Crystal, Symmetry, Method, Result
tetragonal WCo2Ru, "P4/mmm, #123", DFT-r2SCAN, elastic shear modulus 150 GPa; Young's modulus E 374 GPa; lateral contraction ratio ν 0.25; ρ_calc 13.4 g cm⁻³; modulus of hydrostatic compression 244 GPa; universal anisotropy index A^U 0.67
cubic LiRh2Ge, "Fm-3m, #225", DFT-r2SCAN, elastic shear modulus 101 GPa; Young's modulus E 257 GPa; lateral contraction ratio ν 0.27; ρ_calc 9.42 g cm⁻³; modulus of hydrostatic compression 188 GPa; universal anisotropy index A^U 0.00
orthorhombic TaNiRhIr, "Pmmm, #47", DFT-r2SCAN, elastic shear modulus 149 GPa; Young's modulus E 381 GPa; lateral contraction ratio ν 0.28; ρ_calc 16 g cm⁻³; modulus of hydrostatic compression 284 GPa; universal anisotropy index A^U 0.38
monoclinic YGaAl, "C2/m, #12", DFT-r2SCAN, elastic shear modulus 58.1 GPa; Young's modulus E 141 GPa; lateral contraction ratio ν 0.21; ρ_calc 5.01 g cm⁻³; modulus of hydrostatic compression 80.9 GPa; universal anisotropy index A^U 0.40
monoclinic FePd8Cu2, "C2/m, #12", DFT-r2SCAN, elastic shear modulus 56.9 GPa; Young's modulus E 154 GPa; lateral contraction ratio ν 0.36; ρ_calc 11 g cm⁻³; modulus of hydrostatic compression 180 GPa; universal anisotropy index A^U 1.6
perovskite RbUO3, -, r²SCAN+U, elastic shear modulus 75.5 GPa; lateral contraction ratio ν 0.28; ρ_calc 7.57 g cm⁻³; modulus of hydrostatic compression 145 GPa; universal anisotropy index A^U 0.57; Pugh's ratio B/G 1.93
hexagonal YAuZn4, "P-6m2, #187", DFT-r2SCAN, elastic shear modulus 48.5 GPa; Young's modulus E 125 GPa; lateral contraction ratio ν 0.29; ρ_calc 8.77 g cm⁻³; modulus of hydrostatic compression 102 GPa; universal anisotropy index A^U 0.13
hexagonal ErZnGa, "P63mc, #186", DFT-r2SCAN, elastic shear modulus 67.7 GPa; Young's modulus E 161 GPa; lateral contraction ratio ν 0.19; ρ_calc 8.68 g cm⁻³; modulus of hydrostatic compression 84.1 GPa; universal anisotropy index A^U 0.17